DFT results

Task: estimate the vdW-DF2 result for PtS2Cl2 (C2/m) (remark: doubtful).
Answer: hole effective mass (harmonic mean over directions) 0.594 m0

Q: What does r2SCAN give for In5AlAs2P4 (P1)?
A: The hole effective mass (harmonic mean over directions) is 0.216 m0 and the mixing energy relative to In5AlAs6 and In5AlP6 in the R3 structure is 2.509 meV/atom.

Task: estimate the optPBE-vdW result for Cd4AsSe2I (I-42m) (remark: doubtful).
Answer: hole effective mass (harmonic mean over directions) 0.123 m0

Q: What does r²SCAN+D3(BJ) give for a free-standing 2D crystal of In6TeS2Se3 (Cm) (2L)?
A: The hole effective mass (harmonic mean over directions) is 4.591 m0.

Q: What does GFN1-xTB (tight binding) give for Zr2TiPtS8 (P2/m) (remark: doubtful: the gap is so narrow that the bands may be inverted)?
A: The hole effective mass (harmonic mean over directions) is 1.436 m0.

Q: What does HSE06 give for Mo4S2Te5Se (Pm)?
A: The hole effective mass (harmonic mean over directions) is 1.586 m0.

Q: What does vdW-DF2 give for a free-standing 2D crystal of HfTeSe4 (P2/m) (2L) (remark: doubtful)?
A: The hole effective mass (harmonic mean over directions) is 0.445 m0.

Q: What does PBEsol give for YTaN2O (Pnma) (remark: doubtful)?
A: The hole effective mass (harmonic mean over directions) is 0.347 m0.

Q: What does rVV10 give for InSb3S2Te4 (P1) (remark: doubtful: the gap is so narrow that the bands may be inverted)?
A: The hole effective mass (harmonic mean over directions) is 0.274 m0.

Task: estimate the r2SCAN result for Cd6SO5 (R3).
Answer: hole effective mass (harmonic mean over directions) 0.256 m0 and mixing energy relative to CdO and CdS in the P63mc structure 25.38 meV/atom

Q: What does r²SCAN+rVV10 give for LiTaCoGa (F-43m)?
A: The hole effective mass (harmonic mean over directions) is 0.487 m0.

Q: What does PBEsol give for SrYAgSSe2 (Cmcm)?
A: The hole effective mass (harmonic mean over directions) is 0.370 m0, the Voigt–Reuss–Hill shear modulus is 30.34 GPa, the E_Hill is 77.05 GPa, the Poisson's ratio (Voigt–Reuss–Hill average) is 0.270, the polycrystalline P-wave velocity is 4.154 km/s and the aggregate shear-wave velocity V_S is 2.333 km/s.